## NiTaO4 [I41md]
PBEsol results
elastic stiffness constant C33: 393.3 GPa
elastic stiffness constant C44: 100.6 GPa
largest on-site spin moment: 0.790 Bohr magnetons
Voigt-Reuss-Hill Poisson ratio ν_VRH: 0.309
v_L (polycrystal): 6.345 km/s
polycrystalline shear wave velocity: 3.335 km/s

## In₃Se₂ [R3̄m]
MS-B86bl results
DOS within ~0.4 eV of E_F: 0.260 states/eV per atom